r²SCAN+rVV10 predicts that an O atom (bonded to C, and to 4 Mg of the surface) of intact adsorbed Mo(CO)6 on clean (100) surface of MgO (coverage = 0.71/nm2) (remark: a bond of the surface opens) has a bond distance R(O–C) of 1.41 Å, a shortest O–Mg_surf bond distance of 2.11 Å, a length of the longest bond from oxygen to surface magnesium of 2.35 Å and a vertical distance above the highest heavy atom of the adsorbate-free surface of 0.3 Å.
r²SCAN+rVV10 predicts that an O atom (in C5H7O2; bonded to C, and to 2 Rh of the surface) of the adsorbed product of the step Cu(acac)2 → Cu(acac)* + acac* on bare Rh(111) surface (coverage = 1.01/nm2) (remark: the product may have lower forms) has a bond distance R(O–C) of 1.38 Å, a shortest O–Rh_surf bond distance of 2.11 Å, a length of the longest bond from oxygen to surface rhodium of 2.24 Å and a vertical distance above the highest heavy atom of the adsorbate-free surface of 1.7 Å.
r²SCAN+rVV10 gives an O atom (bonded to C, and to Ru of the surface; accepting an H bond from O) of intact adsorbed 2,2,6,6-tetramethyl-3,5-heptanedione (enol) on bare Ru(0001) surface (coverage = 0.63/nm2) a bond distance R(O–C) of 1.39 Å, a length of the O-Ru bond to the substrate of 2.03 Å, a hydrogen-bond distance to the H of the donor O–H group of 1.51 Å and a vertical distance above the highest heavy atom of the adsorbate-free surface of 2.0 Å.
r²SCAN+rVV10 gives an O atom (in CH3O; bonded to C, and to Ga of the surface; accepting an H bond from O) of the adsorbed product of the step OH* + MeOH → OMe* + H2O on hydroxyl-terminated beta-Ga2O3 (010) surface carrying 5.8 OH/nm² at terminal sites and 5.8 OH/nm² at bridging sites (coverage = 0.73/nm2) (remark: the product may have lower forms) a bond distance R(O–C) of 1.42 Å, a length of the O-Ga bond to the substrate of 1.86 Å, a hydrogen-bond distance to the H of the donor O–H group of 1.63 Å and a vertical distance above the highest heavy atom of the adsorbate-free surface of -0.4 Å.
r²SCAN+rVV10 predicts that an O atom (in C6MoO5; bonded to C; one of 4 alike) of reacted Mo(CO)6 (split into C6MoO5 (on Si and Ti) and O (on Si and Ti)) on clean C54-TiSi2(001) (coverage = 0.64/nm2) (remark: the thin slab distorts; the surface is metastable, as it has a lower form; other products may be lower) has a bond distance R(O–C) of 1.15 Å and a vertical distance above the highest heavy atom of the adsorbate-free surface of 3.2 Å.
r²SCAN+rVV10 predicts that an O atom (in C4H10O2Sb; bonded to C and Sb; one of 2 alike) of the adsorbed product of the step Si-H* + Sb(OEt)3 → Si-Sb(OEt)2* + EtOH on H-terminated Si(100)-(2×1) (one H per dimer atom) (coverage = 0.85/nm2) (remark: the product may have lower forms) has a bond distance R(O–C) of 1.43 Å, a bond distance R(O–Sb) of 1.98 Å and a vertical distance above the highest heavy atom of the adsorbate-free surface of 2.8 Å.
r²SCAN+rVV10 gives an O atom (in C4H9O; bonded to C, and to Ti of the surface; accepting an H bond from O) of the adsorbed product of the step OH* + tBuOH → OtBu* + H2O on surface-hydroxylated anatase TiO2(001) (4.7 OH_t/nm²) (coverage = 0.78/nm2) (remark: the real surface's full reconstruction is left out; the product may have lower forms) a bond distance R(O–C) of 1.46 Å, a length of the O-Ti bond to the substrate of 1.81 Å, a hydrogen-bond distance to the H of the donor O–H group of 1.61 Å and a vertical distance above the highest heavy atom of the adsorbate-free surface of 0.1 Å.
r²SCAN+rVV10 predicts that an O atom (in CHO2; bonded to C, and to Si of the surface) of the adsorbed product of the step NH2* + HCOOH → O2CH* + NH3 on NH2/NH-terminated β-Si3N4(10-10) with 4.5 NH2 nm⁻² and 4.5 NH nm⁻² (coverage = 0.76/nm2) (remark: the product may have lower forms) has a bond distance R(O–C) of 1.32 Å, a length of the O-Si bond to the substrate of 1.69 Å and a vertical distance above the highest heavy atom of the adsorbate-free surface of -0.1 Å.